Computed values

When a neutral vacancy on the Mg sublattice in CsRbMgSn (Amm2, no. 38) (calculated in a cell of 32 atoms) is calculated with DD-r²SCANH (remark: doubtful: a hybrid seldom loses a moment, so this one has probably kept a false state from its start), the calculated largest energy gap near the Fermi level is 0.615 eV, the calculated highest occupied to lowest unoccupied eigenvalue gap is 0.615 eV, the total magnetization of the cell is 0.000 μB and the max. atomic spin moment m$_{s}$ is 0.225 μB. When a neutral Fe-on-Ca antisite defect in CaFeTaO$_{5}$ (C2/c, no. 15) (calculated in a cell of 32 atoms) is calculated with N12, the calculated largest energy gap near the Fermi level is 0.491 eV and the calculated highest occupied to lowest unoccupied eigenvalue gap is 0.288 eV. We ran r²SCAN+rVV10 on a substitutional Cl impurity at the F site in a sheet of AcFBrI (1 out of 9) and found that its valence band maximum below the vacuum level is 7.2 eV. When a neutral Ga vacancy (site 3 of 6) in Ga6AlN7 (Cm) (28-atom cell, from the pure elements) is calculated with r2SCAN, the defect formation enthalpy ΔH$_{f}$ is 7.4 eV.